DFT results

CsKCuBrCl6 (space group P4_2/mmc, tetragonal) | DFT (PBEsol) | average electron effective mass: 0.23 m_e